Li2MgCdSb2 (P-4m2, #115) | LDA | bulk modulus 45 GPa
BaZn2Bi2 (I4/mmm), +0.5% uniaxial strain along [110] | PBEsol (remark: doubtful: the k-mesh, or the interpolation on it, may be too coarse) | E_strain 0.009 meV atom⁻¹ | applied uniaxial stress (σ > 0 for tension) 0.058 GPa
Cs3Tl2GaO6 (C2/m), -0.75% biaxial strain in the (010) plane | r2SCAN (remark: doubtful) | directionally averaged hole effective mass (harmonic mean) 1.577 mₑ
CoFe2Zn (P4mm, #99) | r2SCAN | near-Fermi-level density of states (DOS, window half-width ≈ 0.2 eV) 0.311 states/eV per atom | average band velocity magnitude at EF 5.206 10⁵ m/s | spin polarization near the Fermi level -1.96 % | maximum atom-resolved spin moment 2.867 Bohr magnetons